Task: estimate the r²SCAN on HSE06 geometries result for Co on In's site in bixbyite In2O3 (Ia-3) (charge 0, spin 2, on the In site with 6 O at a mean 2.18 Å, about S6 symmetry, nucleus: In with 6 O at 2.13 to 2.23 Å, 3.31 Å from the atom with the most spin, mean of 6 alike) (remark: the isotropic part lacks core polarization).
Answer: isotropic part of the ¹¹⁵In hyperfine interaction -2.04 MHz and b(¹¹⁵In) (A∥ = a + 2b) 0.63 MHz